Computed values

According to r²SCAN shifted to the HSE06 gap + spin-orbit coupling, ordered KI0.5Cl0.5 (R-3m, No. 166) has a refractive index at long wavelengths of 1.66, an electronic permittivity of 2.75, a refractive index at 589 nm of 1.69, a birefringence at long wavelengths of 0.007, a birefringence at 589 nm of 0.008 and a Abbe number of 32.
According to r²SCAN+rVV10, Sr6Te5 (C2/m) has a hole mass (along [101]) of 1.5 m_e, a hole mass (along [10−1]) of 7.3 m_e and a hole mass (along b) of 7.6 m_e.